Relaxed structures from a DFT study of SF4 adsorbed on bare monoclinic ZrO2(-111)

They can include metastable forms and reference structures, such as a clean host or a free molecule. Learned potentials proposed many of the starting structures, and made any amorphous part.

A slab (F4O72SZr36), relaxed in r2SCAN+rVV10 with the first 36 atoms held:
113
Lattice="11.9703 0 0 -4.9808 11.1149 0 0 0 30" pbc="T T F"
O 8.003 3.232 5
O 2.352 6.937 5
O -3.298 10.642 5
O 10.682 0.442 5.446
O 5.032 4.147 5.446
O -0.619 7.852 5.446
O 4.436 0.532 5.537
O -1.214 4.237 5.537
O 5.106 7.942 5.537
O 8.232 0.659 5.926
Zr 9.528 2.347 5.899
O 2.582 4.364 5.926
Zr 3.877 6.052 5.899
O -3.069 8.069 5.926
Zr -1.773 9.757 5.899
O 1.8 2.027 6.142
O 8.12 5.732 6.142
O 2.47 9.437 6.142
Zr 3.832 2.599 6.155
Zr -1.819 6.304 6.155
Zr 4.501 10.009 6.155
Zr 6.307 0.128 6.431
Zr 0.589 0.353 6.428
Zr 0.657 3.833 6.431
Zr 6.909 4.058 6.428
Zr 6.976 7.538 6.431
Zr 1.258 7.763 6.428
O 5.876 2.143 6.948
O 0.226 5.848 6.948
O 6.546 9.553 6.948
O -0.562 2.257 7.149
O 5.758 5.962 7.149
O 0.108 9.667 7.149
O 8.593 3.098 7.498
O 2.943 6.803 7.498
O -2.708 10.508 7.498
O 3.778 2.945 8.137
O 4.438 10.369 8.117
O -1.881 6.679 8.15
O 6.676 0.218 8.504
O 1.051 3.901 8.514
O 7.374 7.608 8.516
O 0.247 0.299 8.738
O 6.583 4.031 8.737
O 0.91 7.717 8.736
Zr 5.538 2.069 9.044
Zr -0.118 5.777 9.048
Zr 6.227 9.471 9.052
O -1.394 4.173 9.169
O 4.927 7.878 9.202
O 4.246 0.475 9.252
Zr -0.269 2.276 9.29
Zr 6.051 6.005 9.291
Zr 0.394 9.708 9.303
Zr 8.631 3.633 9.505
Zr 2.968 7.316 9.497
Zr -2.691 10.967 9.543
O 9.744 1.734 9.599
O 4.085 5.425 9.58
O -1.546 9.125 9.608
Zr 8.446 0.142 9.714
Zr 2.803 3.834 9.742
Zr -2.837 7.551 9.82
O 1.817 1.842 10.104
O 8.117 5.633 10.138
O 2.437 9.308 10.066
O 7.296 1.994 10.274
O 1.655 5.691 10.279
O -4.002 9.376 10.279
O 5.158 10.349 10.599
O 4.598 2.982 10.662
O -1.087 6.599 10.68
O -0.219 2.835 11.287
O 6.038 6.444 11.322
O 0.4 10.211 11.336
O 8.927 3.615 11.611
O 3.27 7.344 11.63
O 8.096 0.073 11.834
O 2.474 3.771 11.831
O -2.348 10.934 11.834
O -3.054 7.567 12.01
Zr 7.722 2.101 12.34
Zr 2.06 5.766 12.348
Zr 2.096 9.237 12.335
O 0.108 0.223 12.36
Zr 1.448 1.823 12.362
Zr 7.747 5.579 12.404
Zr -3.767 9.523 12.545
Zr 4.522 3.387 12.629
O 0.922 7.539 12.64
O 6.289 8.95 12.613
Zr 5.112 10.722 12.574
O 6.589 3.909 12.712
Zr -1.059 6.798 12.713
O 0.155 5.145 12.847
Zr 4.547 0.04 12.937
O 5.795 1.604 12.867
Zr -1.19 3.465 12.903
Zr 5.098 7.275 12.891
O 9.55 1.665 13.26
O 3.351 1.859 13.316
O -2.335 5.315 13.347
O 3.914 5.382 13.27
O 3.938 9.164 13.356
O -1.384 8.897 13.652
O 0.345 2.584 13.796
O 6.676 6.474 13.798
O 1.063 10.098 13.796
F -3.745 9.898 14.442
F -0.669 7.096 14.95
S -0.808 8.944 15.058
F -1.148 10.718 15.071
F -2.041 8.722 15.992

A slab (F4O72SZr36), relaxed in r2SCAN+rVV10 with the first 36 atoms held:
113
Lattice="11.9703 0 0 -4.9808 11.1149 0 0 0 30" pbc="T T F"
O 8.003 3.232 5
O 2.352 6.937 5
O -3.298 10.642 5
O 10.682 0.442 5.446
O 5.032 4.147 5.446
O -0.619 7.852 5.446
O 4.436 0.532 5.537
O -1.214 4.237 5.537
O 5.106 7.942 5.537
O 8.232 0.659 5.926
Zr 9.528 2.347 5.899
O 2.582 4.364 5.926
Zr 3.877 6.052 5.899
O -3.069 8.069 5.926
Zr -1.773 9.757 5.899
O 1.8 2.027 6.142
O 8.12 5.732 6.142
O 2.47 9.437 6.142
Zr 3.832 2.599 6.155
Zr -1.819 6.304 6.155
Zr 4.501 10.009 6.155
Zr 6.307 0.128 6.431
Zr 0.589 0.353 6.428
Zr 0.657 3.833 6.431
Zr 6.909 4.058 6.428
Zr 6.976 7.538 6.431
Zr 1.258 7.763 6.428
O 5.876 2.143 6.948
O 0.226 5.848 6.948
O 6.546 9.553 6.948
O -0.562 2.257 7.149
O 5.758 5.962 7.149
O 0.108 9.667 7.149
O 8.593 3.098 7.498
O 2.943 6.803 7.498
O -2.708 10.508 7.498
O 3.771 2.967 8.141
O -1.884 6.647 8.127
O 4.445 10.362 8.143
O 6.699 0.21 8.515
O 1.039 3.895 8.514
O 7.357 7.63 8.504
O 0.251 0.313 8.736
O 6.561 4.006 8.733
O 0.914 7.72 8.736
Zr 5.532 2.076 9.049
Zr -0.086 5.771 9.058
Zr 6.203 9.473 9.052
O 4.256 0.472 9.192
O 4.914 7.886 9.223
Zr -0.286 2.291 9.311
O -1.384 4.168 9.266
Zr 6.05 6.004 9.285
Zr 0.402 9.7 9.293
Zr 8.61 3.602 9.501
Zr 2.95 7.284 9.546
Zr -2.674 11.001 9.48
O 9.727 1.721 9.576
O 4.11 5.429 9.608
O -1.561 9.145 9.583
Zr -2.852 7.541 9.739
Zr 8.45 0.123 9.764
Zr 2.798 3.875 9.776
O 1.801 1.888 10.081
O 8.103 5.591 10.059
O 2.461 9.286 10.091
O 7.298 1.98 10.305
O 1.656 5.678 10.263
O -3.999 9.399 10.291
O -1.102 6.694 10.614
O 4.556 2.939 10.668
O 5.265 10.386 10.677
O 6.1 6.562 11.29
O 0.429 10.22 11.314
O -0.267 2.631 11.389
O 8.942 3.629 11.645
O -2.389 11.067 11.624
O 3.224 7.313 11.721
O -3.175 7.473 11.843
O 8.127 0.044 11.865
O 2.443 3.739 11.888
Zr 1.561 1.745 12.23
Zr 7.683 2.039 12.387
Zr 7.735 5.571 12.368
Zr 2.115 9.212 12.371
Zr -3.608 9.477 12.377
Zr 4.541 3.309 12.648
O 6.579 3.862 12.595
O -0.009 5.148 12.576
Zr 2.028 5.739 12.578
Zr -1.14 6.987 12.598
O 0.84 7.567 12.602
Zr 5.205 10.715 12.661
O 0.283 0.194 12.764
Zr -1.311 3.607 12.839
O 5.791 1.531 12.947
Zr 5.133 7.251 12.895
O 6.447 8.963 12.867
Zr -0.484 10.931 12.937
O 4.112 5.3 13.128
O 9.57 1.676 13.287
O -2.371 5.459 13.339
O -1.744 9.101 13.253
O 4.005 9.168 13.34
O 3.31 1.717 13.356
O 6.681 6.39 13.796
O 1.029 10.043 13.811
O 0.475 2.711 13.908
F 1.802 5.667 14.515
F -0.934 3.832 15.208
S 0.531 3.034 15.478
F -0.019 1.589 15.838
F 0.184 3.437 17.085

A slab (F4O72SZr36), relaxed in r2SCAN+rVV10 with the first 36 atoms held:
113
Lattice="11.9703 0 0 -4.9808 11.1149 0 0 0 30" pbc="T T F"
O 8.003 3.232 5
O 2.352 6.937 5
O -3.298 10.642 5
O 10.682 0.442 5.446
O 5.032 4.147 5.446
O -0.619 7.852 5.446
O 4.436 0.532 5.537
O -1.214 4.237 5.537
O 5.106 7.942 5.537
O 8.232 0.659 5.926
Zr 9.528 2.347 5.899
O 2.582 4.364 5.926
Zr 3.877 6.052 5.899
O -3.069 8.069 5.926
Zr -1.773 9.757 5.899
O 1.8 2.027 6.142
O 8.12 5.732 6.142
O 2.47 9.437 6.142
Zr 3.832 2.599 6.155
Zr -1.819 6.304 6.155
Zr 4.501 10.009 6.155
Zr 6.307 0.128 6.431
Zr 0.589 0.353 6.428
Zr 0.657 3.833 6.431
Zr 6.909 4.058 6.428
Zr 6.976 7.538 6.431
Zr 1.258 7.763 6.428
O 5.876 2.143 6.948
O 0.226 5.848 6.948
O 6.546 9.553 6.948
O -0.562 2.257 7.149
O 5.758 5.962 7.149
O 0.108 9.667 7.149
O 8.593 3.098 7.498
O 2.943 6.803 7.498
O -2.708 10.508 7.498
O 3.762 2.962 8.143
O -1.868 6.663 8.139
O 4.454 10.38 8.133
O 6.687 0.21 8.51
O 1.047 3.92 8.511
O 7.369 7.635 8.513
O 0.243 0.305 8.736
O 6.564 4.013 8.74
O 0.91 7.698 8.746
Zr -0.098 5.758 9.05
Zr 5.514 2.086 9.079
Zr 6.211 9.483 9.05
O 4.249 0.462 9.209
O -1.408 4.181 9.192
O 4.915 7.888 9.166
Zr -0.28 2.301 9.271
Zr 6.045 6.001 9.287
Zr 0.397 9.693 9.27
Zr 8.612 3.608 9.516
Zr 2.976 7.305 9.508
Zr -2.679 11.024 9.523
O 9.743 1.723 9.608
O 4.099 5.435 9.622
O -1.565 9.138 9.607
Zr 8.445 0.13 9.741
Zr 2.843 3.803 9.813
Zr -2.844 7.541 9.752
O 2.458 9.302 10.041
O 1.753 1.901 10.082
O 8.105 5.602 10.067
O 7.298 1.975 10.287
O 1.656 5.646 10.324
O -3.997 9.407 10.306
O 4.541 2.924 10.678
O -1.081 6.641 10.671
O 5.21 10.329 10.669
O -0.266 2.842 11.299
O 6.089 6.592 11.284
O 0.42 10.135 11.302
O 3.235 7.379 11.634
O 2.6 0.004 11.692
O 8.891 3.634 11.66
O 8.082 0.047 11.842
O -3.179 7.481 11.855
O 2.508 3.713 11.979
Zr 1.343 1.857 12.337
Zr 7.756 5.573 12.347
Zr 2.139 9.218 12.331
Zr 7.628 2.058 12.356
Zr 2.025 5.781 12.382
Zr -3.619 9.495 12.377
O 0.179 0.185 12.549
O 6.516 3.899 12.502
Zr 5.157 10.731 12.646
Zr -1.136 7 12.65
O 0.895 7.565 12.674
O 5.67 1.523 12.828
Zr 4.56 3.404 12.855
Zr -1.237 3.568 12.902
O 0.1 5.229 12.897
Zr 5.142 7.284 12.901
Zr -0.469 10.873 12.903
O 6.459 8.987 12.957
O 9.508 1.655 13.25
O 3.908 5.487 13.24
O -2.352 5.463 13.349
O -1.735 9.073 13.265
O 3.989 9.164 13.342
O 3.14 1.633 13.691
O 0.256 2.625 13.79
O 6.657 6.36 13.776
O 1.047 10.04 13.794
F 4.884 3.351 14.796
F 1.967 0.592 15.407
S 3.186 1.615 15.455
F 2.404 2.964 15.47
F 3.026 1.607 17.115

A slab (F4O72SZr36), relaxed in r2SCAN+rVV10 with the first 36 atoms held:
113
Lattice="11.9703 0 0 -4.9808 11.1149 0 0 0 30" pbc="T T F"
O 8.003 3.232 5
O 2.352 6.937 5
O -3.298 10.642 5
O 10.682 0.442 5.446
O 5.032 4.147 5.446
O -0.619 7.852 5.446
O 4.436 0.532 5.537
O -1.214 4.237 5.537
O 5.106 7.942 5.537
O 8.232 0.659 5.926
Zr 9.528 2.347 5.899
O 2.582 4.364 5.926
Zr 3.877 6.052 5.899
O -3.069 8.069 5.926
Zr -1.773 9.757 5.899
O 1.8 2.027 6.142
O 8.12 5.732 6.142
O 2.47 9.437 6.142
Zr 3.832 2.599 6.155
Zr -1.819 6.304 6.155
Zr 4.501 10.009 6.155
Zr 6.307 0.128 6.431
Zr 0.589 0.353 6.428
Zr 0.657 3.833 6.431
Zr 6.909 4.058 6.428
Zr 6.976 7.538 6.431
Zr 1.258 7.763 6.428
O 5.876 2.143 6.948
O 0.226 5.848 6.948
O 6.546 9.553 6.948
O -0.562 2.257 7.149
O 5.758 5.962 7.149
O 0.108 9.667 7.149
O 8.593 3.098 7.498
O 2.943 6.803 7.498
O -2.708 10.508 7.498
O 3.763 2.962 8.143
O -1.868 6.66 8.139
O 4.453 10.38 8.133
O 6.687 0.213 8.513
O 1.047 3.921 8.51
O 7.37 7.631 8.511
O 0.242 0.305 8.738
O 6.565 4.013 8.741
O 0.911 7.7 8.748
Zr -0.097 5.76 9.049
Zr 6.211 9.482 9.05
Zr 5.516 2.085 9.08
O 4.248 0.461 9.209
O -1.408 4.181 9.194
O 4.916 7.887 9.167
Zr -0.283 2.302 9.267
Zr 6.047 6.002 9.287
Zr 0.395 9.697 9.281
Zr 8.612 3.607 9.519
Zr 2.976 7.307 9.507
Zr -2.678 11.018 9.522
O 9.741 1.724 9.606
O 4.1 5.437 9.619
O -1.566 9.134 9.601
Zr 8.444 0.131 9.742
Zr 2.847 3.808 9.808
Zr -2.844 7.538 9.753
O 2.457 9.306 10.042
O 1.749 1.904 10.076
O 8.107 5.6 10.071
O 7.296 1.978 10.295
O 1.658 5.647 10.322
O -4 9.398 10.304
O 4.544 2.926 10.677
O -1.079 6.642 10.671
O 5.206 10.326 10.667
O -0.278 2.836 11.301
O 6.092 6.585 11.286
O 0.412 10.134 11.316
O 3.238 7.378 11.629
O 8.888 3.634 11.668
O -2.386 11.102 11.673
O 8.087 0.052 11.846
O -3.175 7.478 11.858
O 2.513 3.713 11.972
Zr 1.343 1.846 12.298
Zr 2.143 9.216 12.324
Zr 7.63 2.059 12.366
Zr 7.762 5.572 12.353
Zr 2.03 5.781 12.379
Zr -3.614 9.493 12.375
O 0.174 0.189 12.529
O 6.516 3.899 12.546
Zr 5.158 10.729 12.644
Zr -1.13 6.997 12.65
O 0.899 7.562 12.675
O 5.666 1.531 12.843
Zr 4.556 3.402 12.856
Zr -1.223 3.561 12.915
O 0.105 5.226 12.893
Zr 5.146 7.285 12.901
Zr -0.462 10.862 12.95
O 6.463 8.991 12.955
O 3.916 5.49 13.234
O 9.519 1.659 13.259
O -1.729 9.067 13.268
O 3.994 9.159 13.337
O -2.343 5.456 13.352
O 3.11 1.584 13.634
O 0.309 2.64 13.794
O 6.665 6.368 13.779
O 1.077 10.035 13.799
F 4.692 3.315 14.819
F 1.825 0.44 15.19
S 2.879 1.629 15.343
F 4.187 0.689 15.421
F 2.779 1.395 16.995

A slab (F4O72SZr36), relaxed in r2SCAN+rVV10 with the first 36 atoms held:
113
Lattice="11.9703 0 0 -4.9808 11.1149 0 0 0 30" pbc="T T F"
O 8.003 3.232 5
O 2.352 6.937 5
O -3.298 10.642 5
O 10.682 0.442 5.446
O 5.032 4.147 5.446
O -0.619 7.852 5.446
O 4.436 0.532 5.537
O -1.214 4.237 5.537
O 5.106 7.942 5.537
O 8.232 0.659 5.926
Zr 9.528 2.347 5.899
O 2.582 4.364 5.926
Zr 3.877 6.052 5.899
O -3.069 8.069 5.926
Zr -1.773 9.757 5.899
O 1.8 2.027 6.142
O 8.12 5.732 6.142
O 2.47 9.437 6.142
Zr 3.832 2.599 6.155
Zr -1.819 6.304 6.155
Zr 4.501 10.009 6.155
Zr 6.307 0.128 6.431
Zr 0.589 0.353 6.428
Zr 0.657 3.833 6.431
Zr 6.909 4.058 6.428
Zr 6.976 7.538 6.431
Zr 1.258 7.763 6.428
O 5.876 2.143 6.948
O 0.226 5.848 6.948
O 6.546 9.553 6.948
O -0.562 2.257 7.149
O 5.758 5.962 7.149
O 0.108 9.667 7.149
O 8.593 3.098 7.498
O 2.943 6.803 7.498
O -2.708 10.508 7.498
O 3.762 2.922 8.137
O -1.88 6.652 8.137
O 4.455 10.363 8.137
O 6.686 0.213 8.515
O 1.032 3.914 8.506
O 7.369 7.638 8.521
O 0.241 0.297 8.731
O 6.558 3.999 8.735
O 0.908 7.707 8.742
Zr 5.538 2.063 9.048
Zr -0.113 5.771 9.044
Zr 6.216 9.485 9.053
O -1.404 4.172 9.231
O 4.931 7.878 9.204
O 4.263 0.463 9.268
Zr -0.286 2.281 9.28
Zr 6.046 5.992 9.284
Zr 0.396 9.692 9.332
Zr 8.608 3.597 9.52
Zr 2.974 7.299 9.5
Zr -2.672 11.023 9.537
O 9.726 1.718 9.588
O 4.089 5.415 9.577
O -1.579 9.14 9.599
Zr 8.447 0.123 9.75
Zr 2.792 3.827 9.743
Zr -2.851 7.541 9.762
O 2.49 9.289 10.033
O 1.756 1.883 10.07
O 8.1 5.584 10.061
O 7.273 1.964 10.31
O 1.646 5.676 10.287
O -3.983 9.433 10.329
O -1.084 6.661 10.65
O 4.564 2.967 10.654
O 5.236 10.356 10.668
O -0.298 2.743 11.317
O 6.057 6.477 11.304
O 0.407 10.008 11.355
O 3.253 7.319 11.64
O 8.838 3.606 11.668
O 2.616 0.048 11.818
O 8.088 0.027 11.838
O 2.453 3.731 11.823
O -3.217 7.441 11.84
Zr 2.149 9.169 12.307
Zr 1.336 1.861 12.386
Zr 7.609 2.019 12.391
Zr 7.749 5.54 12.366
Zr 2.019 5.745 12.37
Zr -3.586 9.487 12.395
Zr 4.514 3.362 12.624
Zr -1.135 6.966 12.634
O 0.197 0.16 12.671
O 6.512 3.854 12.677
O 0.917 7.51 12.727
Zr 5.171 10.699 12.651
O 0.088 5.175 12.803
O 5.594 1.522 12.892
Zr -1.267 3.543 12.9
Zr 5.151 7.258 12.905
O 6.466 8.932 12.87
Zr -0.437 10.782 13.144
O 3.917 5.355 13.242
O -1.701 8.944 13.198
O 9.474 1.639 13.271
O 4.027 9.126 13.327
O -2.357 5.433 13.351
O 3.087 2.163 13.74
O 0.219 2.651 13.812
O 6.66 6.353 13.8
O 1.218 10.022 13.815
F -1.183 10.99 14.985
F 1.804 1.277 15.478
S 3.125 2.107 15.53
F 2.476 3.552 15.557
F 2.985 2.061 17.19

A slab (F4O72SZr36), relaxed in r2SCAN+rVV10 with the first 36 atoms held:
113
Lattice="11.9703 0 0 -4.9808 11.1149 0 0 0 30" pbc="T T F"
O 8.003 3.232 5
O 2.352 6.937 5
O -3.298 10.642 5
O 10.682 0.442 5.446
O 5.032 4.147 5.446
O -0.619 7.852 5.446
O 4.436 0.532 5.537
O -1.214 4.237 5.537
O 5.106 7.942 5.537
O 8.232 0.659 5.926
Zr 9.528 2.347 5.899
O 2.582 4.364 5.926
Zr 3.877 6.052 5.899
O -3.069 8.069 5.926
Zr -1.773 9.757 5.899
O 1.8 2.027 6.142
O 8.12 5.732 6.142
O 2.47 9.437 6.142
Zr 3.832 2.599 6.155
Zr -1.819 6.304 6.155
Zr 4.501 10.009 6.155
Zr 6.307 0.128 6.431
Zr 0.589 0.353 6.428
Zr 0.657 3.833 6.431
Zr 6.909 4.058 6.428
Zr 6.976 7.538 6.431
Zr 1.258 7.763 6.428
O 5.876 2.143 6.948
O 0.226 5.848 6.948
O 6.546 9.553 6.948
O -0.562 2.257 7.149
O 5.758 5.962 7.149
O 0.108 9.667 7.149
O 8.593 3.098 7.498
O 2.943 6.803 7.498
O -2.708 10.508 7.498
O 3.782 2.979 8.134
O -1.871 6.686 8.143
O 4.452 10.378 8.135
O 6.696 0.213 8.504
O 1.044 3.931 8.512
O 7.378 7.622 8.515
O 0.238 0.309 8.743
O 6.568 4.016 8.744
O 0.916 7.72 8.735
Zr 5.54 2.068 9.044
Zr 6.225 9.471 9.044
O -1.417 4.173 9.148
Zr -0.133 5.797 9.089
O 4.242 0.486 9.164
O 4.92 7.884 9.164
Zr -0.282 2.314 9.284
Zr 6.057 6.01 9.287
Zr 0.39 9.705 9.285
Zr 8.622 3.608 9.514
Zr 2.973 7.324 9.503
Zr -2.686 11.034 9.507
O 9.755 1.718 9.648
O 4.104 5.436 9.629
O -1.553 9.153 9.628
Zr 8.45 0.117 9.748
Zr 2.799 3.845 9.739
Zr -2.796 7.523 9.803
O 1.759 1.921 10.057
O 8.117 5.598 10.089
O 2.447 9.305 10.068
O 7.285 1.962 10.285
O 1.662 5.692 10.302
O -3.994 9.386 10.292
O 4.551 2.923 10.669
O -1.082 6.618 10.702
O 5.203 10.297 10.665
O -0.218 2.99 11.304
O 6.115 6.582 11.293
O 0.434 10.287 11.286
O 2.584 0.002 11.628
O 8.887 3.6 11.636
O 3.297 7.367 11.65
O 8.116 0.058 11.863
O 2.478 3.79 11.861
O -3.164 7.505 11.929
Zr 1.454 1.868 12.333
Zr 7.812 5.55 12.339
Zr 2.128 5.804 12.347
Zr -3.644 9.535 12.346
Zr 7.656 2.067 12.353
Zr 2.092 9.257 12.358
O 0.177 0.205 12.47
O 0.871 7.545 12.508
Zr 4.523 3.322 12.644
O 6.541 3.901 12.592
Zr 5.164 10.707 12.636
O 5.766 1.574 12.94
Zr -1.242 3.447 12.939
Zr -1.173 7.185 12.893
Zr 5.194 7.279 12.913
Zr -0.526 11.003 12.89
O 6.442 8.999 12.967
O -2.212 5.385 13.171
O 3.956 5.405 13.243
O -1.778 9.223 13.238
O 9.551 1.684 13.269
O 3.308 1.781 13.345
O 3.971 9.161 13.346
O 0.428 5.209 13.536
O 0.292 2.519 13.772
O 6.718 6.367 13.779
O 0.979 10.048 13.773
F -1.003 7.17 14.854
F 1.698 4.25 15.293
S 0.629 5.413 15.271
F -0.701 4.549 15.432
F 0.672 5.406 16.942

A slab (F4O72SZr36), relaxed in r2SCAN+rVV10 with the first 36 atoms held:
113
Lattice="11.9703 0 0 -4.9808 11.1149 0 0 0 30" pbc="T T F"
O 8.003 3.232 5
O 2.352 6.937 5
O -3.298 10.642 5
O 10.682 0.442 5.446
O 5.032 4.147 5.446
O -0.619 7.852 5.446
O 4.436 0.532 5.537
O -1.214 4.237 5.537
O 5.106 7.942 5.537
O 8.232 0.659 5.926
Zr 9.528 2.347 5.899
O 2.582 4.364 5.926
Zr 3.877 6.052 5.899
O -3.069 8.069 5.926
Zr -1.773 9.757 5.899
O 1.8 2.027 6.142
O 8.12 5.732 6.142
O 2.47 9.437 6.142
Zr 3.832 2.599 6.155
Zr -1.819 6.304 6.155
Zr 4.501 10.009 6.155
Zr 6.307 0.128 6.431
Zr 0.589 0.353 6.428
Zr 0.657 3.833 6.431
Zr 6.909 4.058 6.428
Zr 6.976 7.538 6.431
Zr 1.258 7.763 6.428
O 5.876 2.143 6.948
O 0.226 5.848 6.948
O 6.546 9.553 6.948
O -0.562 2.257 7.149
O 5.758 5.962 7.149
O 0.108 9.667 7.149
O 8.593 3.098 7.498
O 2.943 6.803 7.498
O -2.708 10.508 7.498
O 3.78 2.984 8.134
O -1.867 6.689 8.142
O 4.453 10.382 8.134
O 6.695 0.216 8.503
O 1.046 3.929 8.513
O 7.378 7.624 8.514
O 0.241 0.311 8.742
O 6.566 4.017 8.741
O 0.913 7.718 8.736
Zr 5.537 2.07 9.043
Zr 6.223 9.471 9.045
O -1.415 4.172 9.142
Zr -0.126 5.794 9.09
O 4.238 0.486 9.154
O 4.919 7.885 9.162
Zr -0.28 2.312 9.28
Zr 6.056 6.011 9.288
Zr 0.39 9.706 9.285
Zr 8.622 3.613 9.507
Zr 2.971 7.323 9.504
Zr -2.684 11.037 9.51
O 9.755 1.721 9.649
O 4.108 5.437 9.636
O -1.55 9.151 9.642
Zr 8.449 0.121 9.745
Zr 2.798 3.847 9.747
Zr -2.802 7.521 9.795
O 1.761 1.921 10.069
O 8.116 5.599 10.081
O 2.447 9.307 10.06
O 7.286 1.968 10.282
O 1.671 5.692 10.303
O -3.995 9.39 10.292
O 4.548 2.919 10.67
O -1.102 6.592 10.699
O 5.206 10.302 10.665
O -0.213 2.986 11.295
O 6.133 6.6 11.291
O 0.443 10.325 11.277
O 2.584 0.003 11.635
O 8.89 3.614 11.631
O 3.317 7.382 11.654
O 8.113 0.061 11.856
O 2.477 3.801 11.872
O -3.159 7.505 11.922
Zr 7.65 2.07 12.347
Zr 7.817 5.558 12.342
Zr 2.089 9.26 12.345
Zr -3.64 9.536 12.345
Zr 1.444 1.879 12.352
Zr 2.163 5.822 12.362
O 0.851 7.562 12.377
O 0.181 0.215 12.486
Zr 4.527 3.328 12.643
O 6.548 3.904 12.578
Zr 5.161 10.712 12.636
Zr -1.263 3.458 12.902
Zr -1.153 7.19 12.852
Zr 5.206 7.286 12.911
Zr -0.523 11.008 12.887
O 5.77 1.577 12.958
O 6.45 9.008 12.971
O -2.208 5.393 13.22
O 4.02 5.393 13.199
O -1.774 9.21 13.237
O 9.541 1.691 13.257
O 3.301 1.786 13.349
O 3.974 9.171 13.342
O 0.419 5.188 13.443
O 0.256 2.55 13.786
O 6.734 6.374 13.781
O 0.97 10.032 13.764
F 1.755 6.504 14.751
F -0.741 7.186 14.802
F 1.793 4.235 15.173
S 0.651 5.337 15.15
F 1.048 5.754 16.717

A slab (F4O72SZr36), relaxed in r2SCAN+rVV10 with the first 36 atoms held:
113
Lattice="11.9703 0 0 -4.9808 11.1149 0 0 0 30" pbc="T T F"
O 8.003 3.232 5
O 2.352 6.937 5
O -3.298 10.642 5
O 10.682 0.442 5.446
O 5.032 4.147 5.446
O -0.619 7.852 5.446
O 4.436 0.532 5.537
O -1.214 4.237 5.537
O 5.106 7.942 5.537
O 8.232 0.659 5.926
Zr 9.528 2.347 5.899
O 2.582 4.364 5.926
Zr 3.877 6.052 5.899
O -3.069 8.069 5.926
Zr -1.773 9.757 5.899
O 1.8 2.027 6.142
O 8.12 5.732 6.142
O 2.47 9.437 6.142
Zr 3.832 2.599 6.155
Zr -1.819 6.304 6.155
Zr 4.501 10.009 6.155
Zr 6.307 0.128 6.431
Zr 0.589 0.353 6.428
Zr 0.657 3.833 6.431
Zr 6.909 4.058 6.428
Zr 6.976 7.538 6.431
Zr 1.258 7.763 6.428
O 5.876 2.143 6.948
O 0.226 5.848 6.948
O 6.546 9.553 6.948
O -0.562 2.257 7.149
O 5.758 5.962 7.149
O 0.108 9.667 7.149
O 8.593 3.098 7.498
O 2.943 6.803 7.498
O -2.708 10.508 7.498
O 3.774 2.937 8.138
O -1.879 6.654 8.137
O 4.435 10.353 8.149
O 6.696 0.211 8.515
O 1.04 3.912 8.508
O 7.355 7.625 8.514
O 0.245 0.302 8.734
O 6.561 3.998 8.74
O 0.912 7.714 8.737
Zr -0.111 5.771 9.048
Zr 5.55 2.059 9.051
Zr 6.196 9.488 9.075
O 4.251 0.471 9.225
O -1.392 4.176 9.232
O 4.923 7.882 9.246
Zr -0.281 2.283 9.285
Zr 6.044 5.989 9.286
Zr 0.395 9.701 9.287
Zr 8.615 3.602 9.515
Zr 2.963 7.306 9.517
Zr -2.686 11.007 9.512
O 9.729 1.728 9.572
O 4.078 5.42 9.569
O -1.565 9.131 9.591
Zr 2.803 3.829 9.745
Zr 8.473 0.117 9.793
Zr -2.857 7.534 9.754
O 1.78 1.886 10.074
O 8.101 5.597 10.061
O 2.442 9.299 10.093
O 7.301 1.962 10.312
O 1.639 5.671 10.289
O -4 9.387 10.302
O 4.577 2.959 10.665
O -1.086 6.661 10.663
O 5.261 10.411 10.694
O -0.283 2.7 11.328
O 6.03 6.396 11.316
O 0.386 10.178 11.317
O 8.887 3.646 11.648
O 3.226 7.307 11.64
O -2.46 11.047 11.671
O 2.453 3.741 11.846
O 8.117 0.032 11.914
O -3.2 7.439 11.858
Zr 1.445 1.841 12.358
Zr 7.68 2.067 12.392
Zr 7.743 5.531 12.382
Zr 2.022 5.749 12.373
Zr 2.068 9.221 12.378
Zr -3.624 9.447 12.392
Zr 4.514 3.293 12.648
Zr -1.152 6.979 12.648
O 6.549 3.854 12.732
O 0.881 7.548 12.704
O 6.374 8.909 12.709
O 0.087 5.21 12.825
Zr 5.117 10.653 12.778
O 5.747 1.516 12.862
Zr -1.212 3.528 12.905
Zr 5.114 7.226 12.894
Zr -0.527 10.951 12.913
O 0.281 0.137 12.952
O 9.538 1.712 13.288
O 3.309 1.754 13.34
O 3.889 5.342 13.275
O -1.753 9.047 13.259
O 3.927 9.074 13.343
O -2.346 5.435 13.369
O 0.356 2.686 13.81
O 6.664 6.398 13.803
O 0.983 10.069 13.811
F 5.478 10.632 14.942
F -4.26 9.899 15.13
S 0.225 0.291 15.278
F 1.758 0.724 15.544
F 11.904 0.122 16.82
